- NaCl-type barium sulfide: r²SCAN calculated electronic band gap 2.6 eV; vs observed: band gap 3.8 eV (rock salt)
- InBSb2 [P-4m2]: HSE12s atomic volume 25 Å3/atom